neutral Lu atom interacting with a neutral Hf atom in vacuum, lowest electronic state found, relative to the separate atoms | scalar-relativistic ωB97M-V (remark: not checked against measurements) | interaction energy at a separation of 0.9 Å 429.7 eV | interaction energy at a separation of 1 Å 255.5 eV
single silver adatom on suspended monolayer WSe₂ (1H polytype) without defects | HSE06+rVV10 on r2SCAN+rVV10 geometries (remark: not checked against measurements) | E_b for penetration through the sheet, from the landing site 4.52 eV